DFT results

Crystal & Space group & System & experimental value & Theory & Remark & Result \\
\hline
WMoC & P3m1 & - & - & DFT (PBEsol) & - & atomic volume 12.3 Å³ per atom \\
CoC$_{2}$N$_{2}$S$_{2}$ & C2/m & neutral vacancy on the N sublattice, 28-atom cell, from the pure elements & - & r²SCAN+rVV10 & doubtful & E$_{form}$ 1.85 eV \\
WSTe & P-3m1 & - & - & DFT-LDA & - & theoretical direct band gap 1.477 eV \\
Y$_{3}$LuO$_{6}$ & R3 & La substituting for Y (site 1 of 3), 1 in 9 & - & DFT (PBE) & - & theoretical largest energy gap near the Fermi level 4.314 eV; theoretical E$_{LUMO}$ − E$_{HOMO}$ 4.314 eV \\
FeTi2S2Se2 & C2/m & - & - & PET-OMat-S (machine-learned potential) & - & G$_{Hill}$ 53.02 GPa; Young's modulus E in the Hill approximation 132.3 GPa; polycrystalline Poisson's ratio ν (Hill average) 0.248; longitudinal wave velocity of the polycrystalline aggregate 5.551 km/s; speed of sound (shear waves, polycrystal) 3.215 km/s; elastic-constant Debye temperature T$_{D}$ 410.9 K \\
TaMoSe$_{4}$ & Cm & free-standing 2D crystal, 1 layer & - & PBE+D3(BJ) & - & work function Φ 5.38 eV \\
ordered Ta$_{0.2}$Nb$_{0.8}$N & P$\bar{6}$m2 & neutral vacancy on the Ta sublattice, 40-atom cell, from the pure elements & - & PET-MAD-S 1.6 (machine-learned potential) & - & E$_{form}$ 3.09 eV \\
GaAlNP & P3m1 & - & - & DFT (PBEsol) & - & min. optical phonon freq. at Γ (imag. as negative) 65.75 cm^-1 \\
Mg$_{2}$ZnO$_{3}$ & Cmc2$_{1}$ & - & - & rigid-ion Morse (force field) & - & atomic volume 11.9 Å³ per atom \\
MgLa$_{2}$TiO$_{6}$(010) surface & P2$_{1}$/c & 11.1 Å film & - & DFT (PBEsol) & - & valence band maximum below the vacuum level 5.80 eV \\
NaNO2 & Imm2 & (110) surface, 14.8 Å film & bulk NaNO2 (Imm2): optical gap = 3.14 eV (293 K) & DFT (PBE) & - & theoretical direct band gap 2.368 eV \\
ordered W$_{0.5}$Mo$_{0.5}$TeS & P3m1 & - & - & DFT-LDA & - & theoretical E$_{gap}$ 0.43 eV \\
ZrCl$_{4}$ & P2/c & - & - & DFT (PBE) & - & theoretical E$_{gap}$ 3.56 eV \\
K$_{2}$S$_{3}$(100) surface & Cmc2$_{1}$ & 11.0 Å film & - & DFT (PBE) & - & ⟨d$_{NN}$⟩ 2.522 angstrom; film thickness measured between the outermost atomic centers 10.50 angstrom; shortest interatomic distance d$_{min}$ 2.083 angstrom \\
TlF-I & P4/nmm & free-standing 2D crystal, 4 layers & - & rev-vdW-DF2 & - & CBM depth below vacuum 2.81 eV \\
AsP(11$\bar{2}$0) surface & R3m & 12.7 Å film & - & revTPSS & - & valence band maximum below the vacuum level 4.80 eV \\